Crystal  Space group  System  Theory  ΔE_f [eV per atom]
LaAg2AlIn  I4mm, tetragonal  superlattice, 1/1 stacking  PBEsol  -0.35
ZrTiNb4Cd2  Pmmm  2 + 2 superlattice  HSE06  0.14